Simulation summary

4H-SiC (space group P63mc), Si on C's site next to Ti on Si's site, 4H polytype, charge +3, spin 1/2, on the quasi-cubic site of C and the quasi-cubic site of Si, about Cs symmetry, nucleus: Si with 4 C at 1.88 to 1.91 Å, 5.08 Å from the atom with the most spin, mean of 2 alike
functional: HSE06
remark: the ground state is unsure; the isotropic part lacks core polarization
isotropic ²⁹Si hyperfine coupling a: -13.0 MHz
axial ²⁹Si hyperfine coupling b (A∥ = a + 2b): -2.37 MHz